* CdMg₃Te₄ [P4̄m2]: SG4 (remark: without LO-TO splitting) highest optical phonon frequency at Γ 279 1/cm
* ScCuNiSn [F-43m]: HSE (remark: without LO-TO splitting) highest optical phonon frequency at Γ 240 1/cm